Calculated properties

Task: estimate the GGA-PBE result for Li3V2SbO6 (C2/m).
Answer: net magnetization 0.3 μB/atom

Q: What does DFT-LDA give for Sn2Ni2CuAg3 (Pm) ((001) biaxial strain, ε = +2%)?
A: The N(E) within ~0.4 eV of E_F is 0.440 states/eV per atom.

Task: estimate the r2SCAN meta-GGA result for TiGeN2O (Cc) (shear strain of +2.25% between the [001] and [100] directions).
Answer: CBM effective mass 2.12 mₑ

Q: What does DFT-LDA give for a sheet of GaN?
A: The computed bandgap energy is 2.5 eV.